Ni$_{6}$SbO$_{8}$ in Fm$\bar{3}$m; r2SCAN; shear elastic modulus 51 GPa; E 139 GPa
Cd$_{3}$Se$_{2}$S in Cc; r2SCAN+rVV10; compression modulus 57 GPa
Gd$_{2}$Mn$_{2}$Ni$_{5}$Cu$_{3}$ in Cmc2$_{1}$; r2SCAN; magnetization M 0.5 μ_B/atom
V$_{2}$Fe$_{3}$Ge$_{3}$ in P$\bar{3}$1m; r2SCAN; largest atom-resolved magnetic moment 2.87 μB; saturation magnetization 0.86 T; modulus of the electron spin polarization P(E$_{F}$) 35 %
Fe$_{4}$AlSi$_{3}$ in Im$\bar{3}$m; r2SCAN; crystal density 6.70 g/cm^3; energy relative to competing phases 7 meV atom⁻¹; atomisation energy per atom 4.82 eV atom⁻¹; DOS at the Fermi level 0.28 per eV per atom
ZrCuSiAs-type LaZnAsO, (103) surface; r2SCAN (remark: may be polar); surface energy σ 0.9 J/m²
LiN3 in Pa-3; r2SCAN; crystal density 1.90 g/cm^3; energy relative to competing phases 98 meV atom⁻¹; atomisation energy per atom 4.10 eV atom⁻¹; vs experiment: LiN3 (C2/m): density = 1.8 g/cm³
CaTiO$_{3}$ in R$\bar{3}$; HSE06, on the structure from r2SCAN; ε$_{∞}$ (HSE06) 4.06; vs experiment: CaTiO3 (perovskite, Pnma): electronic permittivity = 6.3
Sc$_{6}$Ni$_{7}$Ga$_{16}$ in Fm$\bar{3}$m; r2SCAN; compression modulus 118 GPa
SrSnF4 in P4/nmm; HSE06; computed E$_{g}$ (direct) 4.64 eV
YBi$_{6}$Sb$_{4}$As$_{3}$ in R3; r2SCAN+rVV10; ΔH$_{f}$ -0.2 eV atom⁻¹
La3TaV2O9 in P21/c; r2SCAN+U; compression modulus 153 GPa
LuAuO$_{2}$ in R$\bar{3}$m; r2SCAN; compression modulus 134 GPa
ordered AuIn$_{0.5}$Ga$_{1.5}$ in P$\bar{4}$m2; G0W0@r2SCAN; inelastic lifetime τ of 2 eV electrons in the G0W0 approximation 14.4 fs; electron IMFP at 2 eV (G0W0) 13.4 nm; electron IMFP at 5 eV (G0W0) 3.4 nm; G0W0 quasiparticle lifetime of holes 2 eV below the Fermi level 9.4 fs; inelastic scattering length of holes at 2 eV in the G0W0 approximation 10.0 nm
Al$_{2}$Ge$_{4}$O$_{9}$ in R3; G0W0@r2SCAN (with r2SCAN's spin-orbit coupling added); smallest direct bandgap in single-shot GW (G₀W₀) with spin–orbit effects 5.66 eV; computed G0W0+SOC direct–fundamental gap difference 0.00 eV
ordered Ba$_{0.25}$Ca$_{0.75}$Se in R$\bar{3}$m; r2SCAN+rVV10; magnetization M 0.0 μ_B/atom
ZnMnMo$_{3}$O$_{8}$ in P6$_{3}$mc; r2SCAN+U; compression modulus 174 GPa
TlCuZrSe$_{3}$ in Cmcm, temperature: 900, bands: hse06, carriers: holes, doping: 19; AMSET without the carriers' screening of phonons (r2SCAN's bands fitted to HSE06's, with spin-orbit coupling); AMSET-calculated hole mobility μ$_{h}$ at 900 K 6 cm²/(V s); AMSET-calculated p-type mobility at 900 K along the axis with the second-highest mobility 6 cm²/(V s); relative contribution of polar optical phonons to hole scattering in the pure crystal at 900 K 98 %; polar optical phonon scattering rate of holes in the pure crystal at 900 K 428.2 per ps; μ$_{p}$ from AMSET at 900 K and 10¹⁹ holes/cm³ 6 cm²/(V s); electrical conductivity σ computed with AMSET for 10¹⁹ cm⁻³ hole doping at 900 K 10 S/cm
K$_{3}$Li$_{2}$AlGe$_{2}$S$_{8}$ in P1; r2SCAN; ΔH$_{f}$ -1.2 eV atom⁻¹
ZnIn$_{22}$SnO$_{32}$ in P$\bar{4}$2m; PBEsol; magnetization M 0.0 μ_B/atom
RaLuAcTiO$_{6}$ in F$\bar{4}$3m; PBE0; computed E$_{g}$ 5.3 eV
Cs$_{3}$KPdPtC$_{4}$ in Cm, temperature: 300; r2SCAN; largest eigenvalue of κ$_{lat}$ (r2SCAN, phonon BTE, T = 300 K) 6.69 W m-1 K-1; direction-averaged phonon thermal conductivity of the isotopically pure crystal at 300 K from the Boltzmann transport equation with r2SCAN 2.70 W m-1 K-1; τ$_{4ph}$⁻¹/τ$_{tot}$⁻¹ for heat-carrying modes (r2SCAN-BTE, T = 300 K) 22.7 %; phonon mean free path at which the normalized cumulative κ$_{L}$ reaches 0.5 (BTE with r2SCAN, T = 300 K) 10.1 nm; lattice thermal conductivity κ$_{a}$ at 300 K from r2SCAN BTE calculations 0.70 W m-1 K-1; κ$_{lat}$,b (300 K, BTE, r2SCAN) 0.67 W m-1 K-1
MgGe$_{4}$Te$_{5}$ in R$\bar{3}$m; r2SCAN+rVV10; magnetization M 0.0 μ_B/atom
(OF$_{2}$)(PF$_{5}$)(F$_{2}$) in P1; r2SCAN+rVV10; ΔH$_{f}$ -1.5 eV atom⁻¹